Simulation summary

compound  space group  case  theory  modulus of rigidity [GPa]  elastic modulus (E) [GPa]
anti-Ruddlesden-Popper Na4OI2  -  -  r2SCAN  14  36
HfMoAs  Pnma  -  r2SCAN  82  215
Mg5TeO6(TeO3)2  R3  -  r2SCAN+rVV10  40  98
monoclinic CsInP2  P2_1, #4  -  r2SCAN+rVV10  15  38
orthorhombic TiRuP  Pnma, #62  without spin polarization  r2SCAN  109  284
LiRhSi  Pnma  -  r2SCAN  35  95
tetragonal LuCuAs2  P4/nmm, #129  -  r2SCAN  48  125
tetragonal YIrPtSi2  P4/nmm, #129  -  r2SCAN  82  213
hexagonal GdPt2B  P6_222, #180  -  r2SCAN  50.4  137
MoPt2-type VPt2  -  -  r2SCAN  122  318
monoclinic KHTeO4  C2/c, #15  -  r2SCAN  27  70
tetragonal Pt2Au7In3  P4/mmm, #123  -  r2SCAN  35  98